Computed values

1. a-HfO₂ (6.7 OH/nm²), reaction Hf(NEtMe)4 → HfC12H32N4(H)* (in which the surface's O-H bond parts, with what it took from the surface in brackets; Hf(NEtMe)4 = tetrakis(ethylmethylamido)hafnium) at a full inhibitor layer of trimethoxy(propyl)silane (bound by Si(nPr)(OMe)3 + H* → SiC5H13O2* + CH4O; 2.5 per nm²), less one molecule per cell,, at a gas pressure of 10 Pa, in a 1.19 nm² simulation cell: transition-state theory on HSE06-D3(BJ)//r2SCAN+rVV10 (remark: not checked against measurements; one patch of a glass that a learned potential made; with estimated vibrations) log10 of the rate constant of the reverse reaction in s⁻¹ at 250 °C 11.7